DFT results

According to HSE06 ΔSCF on r2SCAN+rVV10 geometries, a C atom (in a molecule with no bond to the surface; bonded to 3 H and Si; one of 3 alike) of intact adsorbed SiMe3(OEt) on a-SiO₂ (4.1 OH/nm²) (adsorbed at a surface density of 0.69 × 10¹⁴ per cm²) (remark: not checked against measurements; one small patch, and a learned potential made the glass; the surface is metastable, as it has a lower form) has a core-level C 1s binding-energy shift (relative to C bonded to 3 H and Si in gaseous SiMe3(OEt)) of -0.33 eV.